{"compound": "hydroxylated α-cristobalite SiO2(101) (single silanols, 4.9 OH/nm²)", "system": "band of the Si-O stretch of OH bonded to Si (mixed with the motion of the slab's own bonds; bend of OH bonded to Si; the higher in wavenumber of 2 such; 2 modes per cell) at the reacting site before the step O-MoCl4* + N2H4 → O-MoCl3(NHNH2)* + HCl (earlier: MoCl5 binds at O-H and loses Cl as HCl), 1.6 nm² per periodic cell", "method": "r2SCAN+rVV10", "mean length of the bonds involved in the stretch [Å]": 1.623, "Cartesian spring constant between the bonded atoms along the internuclear axis [eV/Å²]": 27.1, "relative contribution of the named vibration to the band [%]": 53}
{"compound": "a-InGaZnO4 surface at a coverage of 6.9 OH/nm²", "system": "band of the symmetric Si-Cl stretch of Cl bonded to Si (mixed with the skeletal bend at Si bonded to two Cl, O and Si; the 3rd highest in wavenumber of 3 such; one mode per cell) at the reacting site before the step O-H* + O-Si(SiCl3)Cl2* → (O)2Si(SiCl3)Cl* + HCl (earlier: Si2Cl6 binds at O-H and loses Cl as HCl; SiCl3 = trichlorosilyl), 1.2 nm² per periodic cell", "method": "rev-vdW-DF2", "remark": "one small patch, and a learned potential made the glass", "mean length of the bonds involved in the stretch [Å]": 2.068}
{"compound": "2×1-reconstructed (100) face of silicon with one hydrogen atom chemisorbed on every dimer atom", "system": "band of the Si-H stretch of SiH bonded to three Si (4 modes per cell) at the reacting site after the step Si-H* + Ru(EtCp)(dmpd) → Si-Ru(EtCp)* + Hdmpd (dmpd = 2,4-dimethylpentadienyl), 1.2 nm² per periodic cell", "method": "rev-vdW-DF2", "remark": "the product may have lower forms", "mean length of the bonds involved in the stretch [Å]": 1.509}
{"compound": "β-Si3N4(0001) with surface densities of 6.0 nm⁻² for NH2 and 6.0 nm⁻² for NH", "system": "band of the symmetric N-H stretch of weakly hydrogen-bonded NH2 bonded to Si (7 modes per cell) at the reacting site before the step N-H* + HfI4 → N-HfI3* + HI, 1.5 nm² per periodic cell", "method": "r2SCAN+rVV10", "mean length of the bonds involved in the stretch [Å]": 1.011, "Cartesian spring constant between the bonded atoms along the internuclear axis [eV/Å²]": 41.8, "dHB(H···N) [Å]": 2.24}